First-principles data

Q: What does rev-vdW-DF2 give for Al(CH2CHCH2)I2 on Al/Ni-terminated NiAl(110) (remark: a bond is so stretched that an adsorbate may be little more than its pieces; some starts fell apart, so it may be short-lived)?
A: The shortest bond from adsorbate Al to surface Ni is 2.33 Å, the shortest bond from adsorbate Al to surface Al is 2.87 Å, the shortest bond from adsorbate I to surface Al is 2.96 Å, the shortest bond from adsorbate I to surface Ni is 2.72 Å, the longest C-C bond length within the adsorbate is 1.47 Å and the Al-C bond length within the adsorbate is 2.03 Å.